Crystal  Symmetry  Method  Softest optical mode frequency at q = 0 (negative if unstable) [cm^-1]
SrMoS4  I41/amd  PET-OMAD-S (machine-learned potential)  -33.59